Computed values

| crystal | space group | case | functional | result |
|---|---|---|---|---|
| MgZnSe (37.8% Mg) | No. 216 | random substitutional alloy | r2SCAN+rVV10 | E_form -1.05 eV atom⁻¹ |
| orthorhombic GaInS₃ | No. 36 | fluorine replacing sulfur (F_S), site 4a at 0 0.4 0.69, in the growth that favours it most | r2SCAN+rVV10 with HSE06 band edges | E_f(q = +1, E_F = E_VBM) -1.01 eV; E_f(q = -1, E_F = E_VBM) 3.56 eV; E_f(q = -2, E_F = E_VBM) 6.71 eV |